Computed values

ZnO (P63mc) with Pb on 1.39% of the Zn sites (5.9×10²⁰ cm⁻³), periodic array of neutral dopants, at the undoped r2SCAN lattice, site symmetry 3m
functional: DFT-r2SCAN
remark: not checked against measurements
mean bond distance between the lead atom and its first neighbours: 2.313 Å
shortest Pb nearest-neighbor distance: 2.294 Å
largest distance from Pb to a nearest neighbor: 2.370 Å
magnitude of the Pb off-centring from the lattice site: 0.08 Å
average distance from the original host atom to its nearest neighbors before substitution: 1.973 Å

bulk SiGe (F-43m) in which 1.56% of the germanium sites are occupied by lead (impurity density 3.7×10²⁰ cm⁻³), ordered alloy, neutral dopants in a periodic supercell, undoped r2SCAN lattice parameters, -43m site symmetry
functional: DFT-r2SCAN
remark: not checked against measurements
mean bond distance between the lead atom and its first neighbours: 2.574 Å
magnitude of the Pb off-centring from the lattice site: 0.00 Å
average distance from the original host atom to its nearest neighbors before substitution: 2.402 Å